{"compound": "α-cristobalite SiO2(101) with 4.9 single silanols per nm²", "system": "reaction O-Ta(NMe2)2(OH)2* + H2O → O-Ta(NMe2)(OH)3* + HNMe2 (co-reactant's ligand exchange; following O-H* + Ta(NMe2)5 → O-Ta(NMe2)4* + HNMe2 and then O-Ta(NMe2)4* + H2O → O-Ta(NMe2)3(OH)* + HNMe2 and then O-Ta(NMe2)3(OH)* + H2O → O-Ta(NMe2)2(OH)2* + HNMe2; the grafted Ta is bonded to one O and one OH of the surface), 1.63 nm² cell", "method": "r²SCAN+rVV10", "saddle-point distance R(Ta···O) of the bond formed in the reaction [Å]": 2.20, "saddle-point distance R(H···O) of the bond formed in the reaction [Å]": 1.66, "saddle-point distance R(H···N) of the bond formed in the reaction [Å]": 1.54, "interatomic O-H distance at the TS for the shorter of two bonds that break [Å]": 1.00, "interatomic O-H distance at the TS for the longer of two bonds that break [Å]": 1.08, "TS bond length of the scissile Ta-N bond [Å]": 2.11}